Calculated properties

| formula | theory | distance to the nearest Ni atom (at the easiest hop's saddle) [Å] | height above the clean surface's outermost atom (at the easiest hop's saddle) [Å] | Bader charge (at the easiest hop's saddle) [e] | magnitude of its Hirshfeld spin moment (at the easiest hop's saddle) [μB] |
|---|---|---|---|---|---|
| lone Co adatom on 1.5% biaxially compressed Ni(111) | RPBE | 2.24 | 1.77 | 0.21 | 2.24 |